ordered W₀.₅Mo₀.₅S₁.₅Se₀.₅ in P3m1, -1.2% axial strain in the [0001] direction by PBE+D3(BJ) → strain energy 0.677 meV/atom, tension-positive uniaxial stress -0.867 GPa
ordered ZnGa₀.₅Al₁.₅O₄ in Cm, -2% axial strain in the [001] direction by SevenNet-l3i5 (machine-learned potential) → strain energy 1.931 meV/atom, tension-positive uniaxial stress -3.015 GPa
ordered TlGaSe₀.₅Te₁.₅ in Fmm2, (100) in-plane biaxial strain of +2% by PET-OMat-S (machine-learned potential) → strain energy 3.138 meV/atom, mean in-plane stress (negative in compression) 0.755 GPa
KH₃F₄ in R3̄c, +1.5% axial strain in the [11̄00] direction by LDA (remark: doubtful: it relaxed to a cell whose proportions differ from the given one's by over 8%) → strain energy 0.345 meV/atom, tension-positive uniaxial stress 0.769 GPa
YLuO₃ in P3m1, +3% equibiaxial strain in (0001), other strain components zero by CHGNet 0.3.0 (machine-learned potential) → strain energy 26.01 meV/atom, mean in-plane stress (negative in compression) 9.819 GPa
Sn₂PtS₂Se₄, 2D form, strained +1.6% along both in-plane axes by SevenNet-l3i5 (machine-learned potential) → strain energy 3.949 meV/atom, avg. in-plane σ2D (tension > 0) 0.937 N/m
Li2TaNbO6 in R-3, +2.25% shear strain between [11-20] and [1-100] by MACE-MPA-0 (machine-learned potential) → strain energy 1.830 meV/atom, τ_shear 2.365 GPa
ordered Ge₀.₂₅Si₀.₇₅ in Imm2, (010) in-plane biaxial strain of +1% by SevenNet-0 (machine-learned potential) → strain energy 1.976 meV/atom, mean in-plane stress (negative in compression) 1.456 GPa
Sr₂TiSnO₆ in I4/m, +2% axial strain in the [110] direction by PBE → strain energy 3.239 meV/atom, tension-positive uniaxial stress 4.106 GPa
ordered In₀.₂₅Ga₀.₇₅Se₀.₅S₀.₅ in P3m1, (0001) in-plane biaxial strain of +3% by LDA → strain energy 14.55 meV/atom, mean in-plane stress (negative in compression) 3.179 GPa
1T-TiS₂, +2% equibiaxial strain in (0001), other strain components zero by LDA → strain energy 8.407 meV/atom, mean in-plane stress (negative in compression) 3.696 GPa
C in R3̄m, (0001) in-plane biaxial strain of -1% by rev-vdW-DF2 → strain energy 7.123 meV/atom, mean in-plane stress (negative in compression) -12.73 GPa
Sc₂InN₃ in Immm, +4.5% [100]/[010] shear strain by PET-OMAD-S (machine-learned potential) → strain energy 9.874 meV/atom, τ_shear 6.053 GPa
Fe₂Co₆NiSi₃ in I4/mmm, +2% axial strain in the [100] direction by MACE-MPA-0 (machine-learned potential) → strain energy 2.737 meV/atom, tension-positive uniaxial stress 4.174 GPa
BN, 2D form, strained +1.6% along both in-plane axes by GFN1-xTB (tight binding) → strain energy 15.19 meV/atom, avg. in-plane σ2D (tension > 0) 5.389 N/m
Ba₂TiSnO₆ in Fm3̄m, (001) in-plane biaxial strain of -1.2% by PET-OMat-S (machine-learned potential) → strain energy 3.583 meV/atom, mean in-plane stress (negative in compression) -3.529 GPa
NbWSi₄ in C2/m, under uniaxial strain of +1.5% in the [010] direction, other dimensions fixed by PET-OMAD-S (machine-learned potential) → strain energy 3.030 meV/atom, tension-positive uniaxial stress 4.566 GPa
Ba₂PbSnO₆ in P4/mmm, +1% equibiaxial strain in (001), other strain components zero by PBEsol → strain energy 2.678 meV/atom, mean in-plane stress (negative in compression) 3.074 GPa
ordered LiCl₀.₇₅Br₀.₂₅ in C2/m, (010) in-plane biaxial strain of -2.4% by PBE → strain energy 4.739 meV/atom, mean in-plane stress (negative in compression) -1.817 GPa
ordered In₀.₅Ga₀.₅Sb in P3m1, +2% equibiaxial strain in (0001), other strain components zero by PBE → strain energy 7.806 meV/atom, mean in-plane stress (negative in compression) 1.766 GPa
Sr2TiNbO6 in P4/mmm, +1.5% biaxial strain in the (001) plane by PET-OMat-S (machine-learned potential) → strain energy 6.243 meV/atom, mean in-plane stress (negative in compression) 4.981 GPa
Cr₃FeO₆ in R3, (0001) in-plane biaxial strain of -3% by PBE (remark: doubtful) → strain energy 15.79 meV/atom
Ti₂NbWCo₈ in Pmm2, (010) in-plane biaxial strain of +1% by PBEsol (remark: doubtful) → strain energy 3.011 meV/atom
ordered Mg₀.₂₅Zn₀.₇₅O in P3m1, +2% equibiaxial strain in (0001), other strain components zero by PBEsol → strain energy 8.681 meV/atom, mean in-plane stress (negative in compression) 5.917 GPa
ordered In₀.₅Ga₀.₂₅Al₀.₂₅N in Cm, (001) in-plane biaxial strain of +2.4% by PET-OMat-S (machine-learned potential) → strain energy 12.05 meV/atom, mean in-plane stress (negative in compression) 5.834 GPa
tetradymite-type Sb2SeTe2 in R-3m, -0.75% biaxial strain in the (0001) plane by LDA → strain energy 0.825 meV/atom, mean in-plane stress (negative in compression) -0.621 GPa
wurtzite AlN in P63mc, +0.5% biaxial strain in the (0001) plane by MEAM (force field) → strain energy 0.579 meV/atom, mean in-plane stress (negative in compression) 1.748 GPa
AgAl in P-6m2, -0.8% biaxial strain in the (0001) plane by PET-OMat-S (machine-learned potential) → strain energy 0.820 meV/atom, mean in-plane stress (negative in compression) -0.983 GPa
Ca3WO6 in R-3, +2% biaxial strain in the (0001) plane by r2SCAN → strain energy 6.099 meV/atom, mean in-plane stress (negative in compression) 3.627 GPa
ordered Sc₀.₅In₀.₅N in R3̄m, (0001) in-plane biaxial strain of -1.2% by PBE → strain energy 4.952 meV/atom, mean in-plane stress (negative in compression) -5.244 GPa
FeB in Pnma, under uniaxial strain of +2.4% in the [010] direction, other dimensions fixed by MACE-MPA-0 (machine-learned potential) → strain energy 5.599 meV/atom, tension-positive uniaxial stress 9.320 GPa
1T-SnSe2 in P-3m1, +3% uniaxial strain along [1-100] by PBE+D3(BJ) → strain energy 5.987 meV/atom, tension-positive uniaxial stress 2.462 GPa